Calculated properties

Within r2SCAN meta-GGA, a neutral aluminum vacancy (site 1 of 2) in orthorhombic Al₂GaIn₄P₇ (space group Imm2) (supercell of 28 atoms) is found to have a net spin moment of the cell of 1 μB and a largest spin moment on one atom of 0.206 μB.

Within WC, a neutral aluminum vacancy (site 2 of 3) in rhombohedral Al₅GaP₆ (space group R3) (supercell of 48 atoms) (remark: doubtful: the moment doesn't fit the electron count, so bands are partly filled on this k-mesh) is found to have a net spin moment of the cell of 2.858 μB and a largest spin moment on one atom of 0.199 μB.

Within GGA-PBEsol, substitutional vanadium on the iron site in tetragonal AlFe₂Mn (space group I4/mmm) (1 of 16 replaced) (remark: doubtful: the moment doesn't fit the electron count, so bands are partly filled on this k-mesh) is found to have a net spin moment of the cell of 1.865 μB and a largest spin moment on one atom of 2.154 μB.

A neutral sodium-on-mercury antisite defect in monoclinic HgNaSe (space group C2/m) (supercell of 24 atoms) was studied in r2SCAN meta-GGA, where its net spin moment of the cell equals 1 μB and its largest spin moment on one atom equals 0.300 μB.